PET-OMAD-S (machine-learned potential) predicts that tungsten oxide (WO₃) (space group Pm3̄m) has an energy per atom referenced to the P21/c structure of 21.04 meV atom⁻¹.

RPA@r2SCAN predicts that Cl (space group Cmce) has an energy per atom referenced to the P21/c structure of -15.39 meV atom⁻¹.

r2SCAN+D3(BJ) predicts that C₆N₄ (space group P4̄3m) (remark: doubtful: two programs disagree under rVV10) has an energy per atom referenced to the P21/c structure of -275.0 meV atom⁻¹.